Computed values

Substitutional oxygen on the nitrogen site (ON) (site 4 of 7) in HfZr2Ti4N7 (space group R3m, no. 160) (4.76% O substitution) was studied in DFT-r2SCAN, where its lattice constant a equals 3.108 Å, its lattice constant c equals 53.08 Å, its mean distance from the doped site to its 6 nearest neighbours equals 2.313 Å and its change in volume per atom equals 0.230 %.

Mg3Bi2 (space group R-3c) was studied in DFT-PBEsol, where its volume equals 28.0 Å³/atom.

W3Mo5 (space group P4mm, no. 99) was studied in r2SCAN+rVV10, where its density of states within about 0.4 eV of the Fermi level equals 0.543 states/eV per atom.

Within DFT-r2SCAN, the AuInSn2 (11-20) surface (space group R3m, no. 160) (film thickness 6.5 Å) is found to have a work function of 4.19 eV.

the CaZnAs (010) surface (space group C2/m, no. 12) (film thickness 10.5 Å) was studied in DFT-HSE06, where its surface energy equals 0.65 J/m2.

Within GW (G0W0 from PBEsol), a (110) film of MgF2 (about 10 Å thick, with H for the outermost F) (remark: doubtful) is found to have a computed band gap of 7.63 eV.

the RaAg2SnS4 (010) surface (space group I222, no. 23) (film thickness 10.8 Å) was studied in DFT-HSE06, where its mean distance to the nearest neighbour equals 2.523 Å, its distance between the film's outermost nuclei equals 10.31 Å and its shortest distance between two atoms equals 2.391 Å.

Within r2SCAN+SOC, substitutional zinc on the gallium site (ZnGa) (next to 4 Cu, 4 Ga and 2 Pd) in Pd2Cu3Ga8 (space group Cmmm, no. 65) (1 out of 16) is found to have a density of states within about 0.4 eV of the Fermi level of 0.296 states/eV per atom.

The neutral zinc vacancy (VZn) (site 2 of 2) in Mg2CdZnS4 (space group P3m1, no. 156) (supercell size: 48 atoms) was studied in DD-r2SCANH, where its computed gap between filled and empty levels equals 0.000 eV, its net spin moment of the cell equals 2 μB and its largest spin moment on one atom equals 0.379 μB.

Re substituting for W in TiW3 (space group R-3m) (1 in 24) was studied in PET-MAD-S 1.6 (machine-learned potential), where its substitution energy equals -0.41 eV.

Within DFT-r2SCAN, a neutral hydrogen interstitial defect (H(i)) in orthorhombic calcium ferrate(IV) (supercell size: 40 atoms) is found to have a net spin moment of the cell of 31.87 μB and a largest spin moment on one atom of 3.490 μB.

Within HSE03+SOC, the TaW2Mo (110) surface (space group Fm-3m, no. 225) (film thickness 9.0 Å) (remark: doubtful) is found to have a density of states within about 0.2 eV of the Fermi level of 0.562 states/eV per atom.